DFT results

According to LC-ωPBE-D3(BJ)/SMD//B3LYP-D4, the aqueous cleavage of the Sn-O bond of Sn(CH3)(OH)2-OSn(OH)2CH3 (a cluster model of a tin-oxo resist) by OH⁻ (3 further explicit waters, etchant at 1 mol/L, hydrolysis) (remark: this method missed its lab check; includes the metal's uptake of water; the metal may hold too few waters; forms with a further bridge, which can be much lower, were left out) has a Gibbs energy of the reactant complex relative to the separated reactants (25 °C) of -51.6 kJ/mol and a Gibbs energy of the product complex relative to the separated reactants (25 °C) of -28.8 kJ/mol.